Calculated properties

1. ordered Ga2Ge0.5Si0.5O5 [P-1], point defect V_Ga[0] (site 1 of 2), periodic cell with 32 atoms: DFT-HSE06 (remark: doubtful: the cell, or its vacuum, may be too small for this result) calculated widest gap near the Fermi level 1.830 eV, calculated gap between filled and empty levels 1.502 eV
2. GeSi5 [C222]: DFT-PBEsol (remark: doubtful: it relaxed to a cell whose proportions differ from the given one's by over 8%) calculated widest gap near the Fermi level 0.346 eV, calculated gap between filled and empty levels 0.346 eV
3. pyrochlore lanthanum stannate, point defect Y_La, 1 of 8 replaced: DFT-HSE06 calculated widest gap near the Fermi level 4.492 eV, calculated gap between filled and empty levels 4.492 eV; vs experimental value: undoped La2Sn2O7 (pyrochlore, Fd-3m): band gap 4.3 eV
4. Al6AsSb5 [Pmm2], point defect As_Al[0] (site 4 of 4), periodic cell with 48 atoms: SCAN+rVV10 calculated widest gap near the Fermi level 0.945 eV, calculated gap between filled and empty levels 0.945 eV
5. MgPb2S2Se [P3m1], point defect V_S[0] (next to 6 Pb), periodic cell with 24 atoms: HISS+SOC calculated widest gap near the Fermi level 0.746 eV, calculated gap between filled and empty levels 0.746 eV
6. Na2CdPbO4 [P2/m], Al substituting for Pb, 1 in 4: HISS (remark: doubtful) calculated widest gap near the Fermi level 1.923 eV
7. Ba8AgAs5 [I-4]: r²SCAN50 calculated widest gap near the Fermi level 3.708 eV, calculated gap between filled and empty levels 3.708 eV
8. CdZn2Te3 [P3m1]: DFT (LDA) calculated widest gap near the Fermi level 0.663 eV, calculated gap between filled and empty levels 0.663 eV
9. copper molybdate-III, point defect Hf_Cu, 1 of 4 replaced: WC (remark: not the ground state) calculated widest gap near the Fermi level 0.730 eV, calculated gap between filled and empty levels 0.000 eV
10. Sr2HFCl2 [P-4m2], point defect I_Cl, 1 of 16 replaced: PBE0 calculated widest gap near the Fermi level 6.225 eV, calculated gap between filled and empty levels 6.225 eV
11. MgPb5S2Se4 [P-1]: DD-r²SCANH calculated widest gap near the Fermi level 1.186 eV, calculated gap between filled and empty levels 1.186 eV
12. ordered Cs0.5Na0.5C [Pbcm]: DD-RSH-CAM calculated widest gap near the Fermi level 6.410 eV, calculated gap between filled and empty levels 6.410 eV